Within r2SCAN meta-GGA, S at the Σ13 (320)[001] symmetric tilt grain boundary in fcc Cu (substituting for Cu 3.4 Å from the boundary plane, one solute atom per 0.69 nm²) (remark: this method missed its lab check) is found to have a segregation energy from a substitutional site in bulk Cu (negative if bound) of -0.58 eV.